First-principles data

Compound	Symmetry	Functional	Result
LaCuMg2Se4	Cmcm, no. 63	r2SCAN	energy spacing of the two uppermost valence bands 0.00 eV
MnPdSb6	C2/m, no. 12	r2SCAN+rVV10	Mn-3d N(EF) per eV per Mn atom 0.71; Pd-4d N(EF) per eV per Pd atom 0.27; Sb-5s N(EF) per eV per Sb atom 0.064; Sb-5p N(EF) per eV per Sb atom 0.32